DFT results

According to r²SCAN+rVV10, a-Sn0.77Ga0.12In0.11O1.885 (remark: a learned potential made the glass) has a material density of 6.474 g/cc, an elastic modulus of 131.438 GPa, an average number of nearest neighbors per cation of 5.752, an average distance between bonded atoms of 2.062 Å and a formation energy per atom of -1.767 eV atom⁻¹.

At the r²SCAN+rVV10 level, amorphous Si oxynitride with 26% N (remark: a learned potential made the glass; the cells have voids) shows a dielectric constant (electronic part) of 2.59 and a static dielectric constant (electronic + ionic) of 4.79.

At the r²SCAN+rVV10 level, a-S38Sb27Ge21As14 (remark: a learned potential made the glass) shows a c_v (harmonic, 100 K) of 0.221 J g⁻¹ K⁻¹, a c_v (harmonic, 150 K) of 0.273 J g⁻¹ K⁻¹, a c_v (harmonic, 200 K) of 0.301 J g⁻¹ K⁻¹, a c_v (harmonic, 250 K) of 0.317 J g⁻¹ K⁻¹, a c_v (harmonic, 300 K) of 0.327 J g⁻¹ K⁻¹ and a c_v (harmonic, 400 K) of 0.338 J g⁻¹ K⁻¹.

According to r²SCAN+rVV10, amorphous Ge30Sb16Te48Se6 (remark: a learned potential made the glass) has a material density of 5.584 g/cc, an elastic modulus of 25.559 GPa, a mean coordination number ⟨r⟩ of 2.830, an average distance between bonded atoms of 2.754 Å and a formation energy per atom of 0.021 eV atom⁻¹.